compound & system & functional & remark & result \\
\hline
InGaZnO$_4$ (amorphous) & In atom (bonded to 5 O at 2.07 to 2.24 Å), pristine, quenched model 3 & LAK on r²SCAN geometries & such values missed their lab check, which had only other elements; a learned potential made the glass & nuclear quadrupole interaction constant C_Q(¹¹⁵In) 276 MHz \\
α-cristobalite SiO2(101) with 4.9 single silanols per nm² & reaction O-Hf(C5H5)(NMe2)(OH)* + H2O → O-Hf(C5H5)(OH)2* + HNMe2 (co-reactant's ligand exchange; following O-H* + HfCp(NMe2)3 → O-Hf(C5H5)(NMe2)2* + HNMe2 and then O-Hf(C5H5)(NMe2)2* + H2O → O-Hf(C5H5)(NMe2)(OH)* + HNMe2; the grafted Hf is bonded to one O of the surface), 1.63 nm² cell & transition-state theory on RPBE//r²SCAN+rVV10 & r2SCAN+rVV10 missed its lab check on barriers & log10 of the rate in s⁻¹ per unoccupied site for gas-phase reactant at 1 Torr crossing the barrier at 100 °C -4.7; log10 of the rate in s⁻¹ per unoccupied site for gas-phase reactant at 1 Torr crossing the barrier at 200 °C -3.6; log10 of the rate in s⁻¹ per unoccupied site for gas-phase reactant at 1 Torr crossing the barrier at 300 °C -2.9; log10 of the rate in s⁻¹ per unoccupied site for gas-phase reactant at 1 Torr crossing the barrier at 400 °C -2.5; log10 k (s⁻¹) for barrier crossing from the adsorbed state, 100 °C 4.0; log10 k (s⁻¹) for barrier crossing from the adsorbed state, 200 °C 5.6 \\